Calculated properties

Q: What does rev-vdW-DF2 give for the step CoH* + H* ⟶ H$_{2}$* + Co* on the Co(0001) slab (remark: the saddle is only one stage's, and another may be higher; DFT didn't follow the whole path)?
A: The Co-H distance in the transition state (breaking bond) is 1.52 Å, the H-H distance in the transition state (forming bond) is 1.53 Å, the magnitude of the transition state's imaginary frequency (rigid slab) is 399 cm-1, the net Bader charge on the adsorbate in the transition state is -0.04 e and the zero-point correction to the forward barrier is -0.04 eV.